crystal & symmetry & case & functional & result \\
\hline
InCdS$_{2}$Br & C2/m & - & HSE06@PBE & computed smallest direct gap 2.293 eV \\
Sn2Re2S7Se & P3m1 & +1% biaxial strain in the (0001) plane & PBE+D3(BJ) & lattice constant a 3.471 Å; lattice constant c 23.38 Å; density 6.215 g/cm³; mean distance to the nearest neighbour 2.516 Å; shortest distance from Se to its first shell of neighbours 2.539 Å; longest distance from Se to its first shell of neighbours 2.539 Å \\
MoWO$_{6}$ & P2$_{1}$/m & P21/m chemical order, 0% hetero-pairs & rev-vdW-DF2 & formation energy -2.15 eV per atom \\
orthorhombic InS & Pnnm & +1.5% shear strain between [100] and [001] & PBEsol & energy relative to the unstrained cell 0.333 meV/atom; shear stress 0.311 GPa \\
1T-HfSe$_{2}$ & - & -0.75% biaxial strain parallel to (0001) & LDA & lowest optical phonon at the zone centre (negative if imaginary) 96.72 cm⁻¹ \\
TiBaO$_{3}$ & Amm2 & +1.5% strain applied along the [100] axis & GLLB-SC & hole mass (harmonic mean over directions) 1.520 m_e \\
AlGa$_{2}$P$_{2}$As & P3m1 & P = 2 GPa & GFN1-xTB (tight binding) & volume 21.7 Å³ per atom \\
TaSbO5 & I4mm & - & PW91 & formation energy -1.80 eV per atom \\